Compound; Space group; Theory; E_form [eV/atom]
C4H9NSe3; P212121; r2SCAN+D4; 0.0